| Formula | Space group | System | Functional | Remark | Result |
|---|---|---|---|---|---|
| Ru | P63/mmc | Mn_Ru-N_i pair, 3.35 Å pair in a 96-site cell, 3 host atoms common to both first shells, N–Ru coordination number 6 | RPBE on rescaled r2SCAN geometries | not checked against measurements; the functionals find different magnetic states | binding energy (positive for attraction) 0.096 eV |
| Cu | Fm-3m | Ta_Cu–P_Cu defect pair, separated by 3.59 Å, their lattice sites by 3.57 Å, 4 host atoms adjacent to both, 108-site supercell | PBEsol on rescaled r2SCAN geometries | the same calculation in r2SCAN missed its lab check on indium's pairs in Cu and Ag | binding energy (positive for attraction) -0.136 eV |
| Mo | Im-3m | W_Mo-H_i pair, 108 atoms in the defect-free supercell | PBEsol on rescaled r2SCAN geometries | not checked against measurements | E_bind for the most energetically favourable geometry found (positive if bound) 0.001 eV |
| Al | Fm-3m | Mg_Al-O_i pair, 3.34 Å pair in a 108-site cell, 2 host atoms common to both first shells, O–Al coordination number 4 | RPBE on rescaled r2SCAN geometries | not checked against measurements; may not be converged with the k-mesh | binding energy (positive for attraction) -0.018 eV |
| Co | Fm-3m | pair of carbon and hydrogen interstitials, 108 atoms in the defect-free supercell | PBEsol on rescaled r2SCAN geometries | not checked against measurements | E_bind for the most energetically favourable geometry found (positive if bound) 0.015 eV |